At the r²SCAN level, a C substitutional on O (C(O)) in quartz (silicon(IV) oxide) (P3_221) (remark: this charge state isn't settled) shows a nearest-neighbor C-Si distance (charge state -2) of 1.75 Å and a C off-site displacement, q = -2 of 0.47 Å.
According to r²SCAN, a C interstitial (C(i)) in hexagonal moly disilicide has a nearest-neighbor C-Si distance (charge state 0) of 1.73 Å and a nearest-neighbor C-Si distance (charge state -2) of 1.79 Å.